First-principles data

formula; case; method; remark; binding energy of the occupied level numbered 2 from the HOMO, degenerate sets counted once [eV]; binding energy of the occupied level numbered 3 from the HOMO, degenerate sets counted once [eV]; binding energy of the occupied level numbered 4 from the HOMO, degenerate sets counted once [eV]; binding energy of the occupied level numbered 5 from the HOMO, degenerate sets counted once [eV]; binding energy of the occupied level numbered 6 from the HOMO, degenerate sets counted once [eV]; binding energy of the occupied level numbered 7 from the HOMO, degenerate sets counted once [eV]
gaseous SnMe3(OCH2CF3); name: trimethyl(2,2,2-trifluoroethoxo)tin; G0W0@ωB97X-D3(BJ)//ωB97X-D3(BJ); not checked against measurements; 10.4; 11.1; 13.8; 14.2; 14.3; 14.4
gaseous SnMe(NH2); name: amido(methyl)tin; G0W0@ωB97X-D3(BJ)//ωB97X-D3(BJ); not checked against measurements; 9.6; 11.2; 13.8; 15.4; 16.1; 21.8
gaseous PbOCl2; name: dichlorooxolead; G0W0@ωB97X-D3(BJ)//ωB97X-D3(BJ); not checked against measurements; 12.2; 12.3; 12.6; 13.1; 13.2; 13.7
gaseous SbOF; name: fluorooxoantimony; G0W0@ωB97X-D3(BJ)//ωB97X-D3(BJ); not checked against measurements; 11.6; 14.8; 14.9; 18.3; 28.3; 35.9
gaseous AlMeI2; name: diiodo(methyl)aluminium; G0W0@ωB97X-D3(BJ)//ωB97X-D3(BJ); not checked against measurements; 10.0; 10.1; 10.5; 11.3; 11.4; 13.9
gaseous Ga(vinyl)3; name: trivinylgallium; G0W0@ωB97X-D3(BJ)//ωB97X-D3(BJ); not checked against measurements; 10.1; 10.6; 12.9; 13.7; 14.4; 15.6
gaseous Mg(NEtMe)(OH); name: (ethylmethylamido)(hydroxo)magnesium; G0W0@ωB97X-D3(BJ)//ωB97X-D3(BJ); not checked against measurements; 10.7; 10.8; 12.3; 12.8; 13.6; 14.3
gaseous [InCl3]2; name: indium trichloride dimer; G0W0@ωB97X-D3(BJ)//ωB97X-D3(BJ); not checked against measurements; 12.3; 12.6; 13.2; 13.9; 14.1; 14.3